Calculated properties

rev-vdW-DF2 predicts that the band of the C-C stretch of CH bonded to two C and Ru (mixed with the bend of CH bonded to two C and Ru; the higher in wavenumber of 2 such; 2 modes per cell) at the reacting site before the step O-Ru(C5H5)* + H2O + H2O → O-Ru(OH)* + CpH + H2O (earlier: RuCp2 binds at O-H and loses Cp as CpH) on Q³ α-cristobalite SiO₂(101) surface (4.9 SiOH nm⁻²) (1.6 nm² surface cell) (remark: such values missed their lab check in r2SCAN+rVV10) has an intensity-weighted mean harmonic frequency of 1341 cm⁻¹.